| formula | symmetry | theory | enthalpy of formation [eV per atom] | measured |
|---|---|---|---|---|
| Ba2Mo2O7Br2 | C2/m | hybrid DFT (HSE06) | -2.2 | - |
| sodium ferrite | P213 | r2SCAN+U | -1.7 | NaFeO2 (phase not stated): formation enthalpy = -706.1 kJ/mol, or -1.8296 eV/atom (298.15 K) |